Computed values

Crystal & Symmetry & Case & Theory & Remark & Result \\
\hline
tetragonal vanadium tungsten silicide (VW$_2$Si$_6$) & I4/mmm & (110) surface plane, 9.0 Å film & optB88-vdW & - & vacuum work function 4.58 eV \\
tetragonal strontium palladium silicide (SrPdSi$_3$) & I4mm & Sn dopant on a Si site ($\mathrm{Sn_{Si}}$) (5-fold site), 1 in 27 & optB88-vdW & doubtful: it includes the strain energy of another functional's geometry & substitutional energy 0.44 eV \\
hexagonal WRu$_5$ intermetallic & P-62m & (10-10) surface plane, 8.2 Å film & TM & - & vacuum work function 4.48 eV \\
trigonal beryllium mercury zinc telluride (Be$_2$HgZnTe$_4$) & P3m1 & Bi dopant on a Te site ($\mathrm{Bi_{Te}}$) (next to 1 Be and 3 Zn), 1 in 16 & SevenNet-0 (machine-learned potential) & - & substitutional energy 1.33 eV \\
monoclinic strontium tellurate & P2/c & - & DFT (LDA) & doubtful: it includes the strain energy of another functional's geometry & enthalpy of formation -2.11 eV per atom \\
Sr7In3O2 & P2/m & neutral Sr vacancy (site 4 of 4), 24-atom cell & hybrid DFT (HSE06) & - & density of electronic states g(E) within roughly 0.4 eV on either side of the Fermi level 0.407 states/eV per atom \\
orthorhombic lanthanum aluminum germanide (LaAlGe$_2$) & Cmcm & (001) surface plane, 7.1 Å film & BEEF-vdW & - & vacuum work function 3.73 eV \\
cubic Mo$_6$PtGa intermetallic & Pm-3 & neutral Pt monovacancy ($\mathrm{V_{Pt}}$), 32-atom cell, from the pure elements & optB88-vdW & doubtful: it includes the strain energy of another functional's geometry & defect formation energy 3.64 eV \\